Calculated properties

Compound & Space group & Method & States at the Fermi level [per eV per atom] \\
\hline
Al2Pt6B & Fm-3m & r2SCAN meta-GGA & 0.46 \\
Zr2Ni4Al3 & Cmce & r2SCAN meta-GGA & 0.77 \\